DFT results

| formula | symmetry | method | plasma frequency [eV] | rms Fermi velocity [×10⁵ m/s] | resistivity times mean free path [×10⁻¹⁶ Ω m²] | lowest plasma frequency [eV] | highest plasma frequency [eV] | resistivity times mean free path along best axis [×10⁻¹⁶ Ω m²] |
|---|---|---|---|---|---|---|---|---|
| MgHf2N3 | Pnma | r²SCAN | 4.89 | 8.08 | 17.6 | 4.07 | 6.11 | 12.0 |